First-principles data

V15Rh in No. 221 by PBEsol+DMFT => largest lasting moment of a d shell in the paramagnet 0.363 μB, largest instantaneous moment of a d shell 1.924 μB
PtAu4Ag in Cmc21, (110) surface, 8.4 Å film by HSE (remark: doubtful: it includes the strain energy of another functional's geometry) => surface energy 1.09 J/m²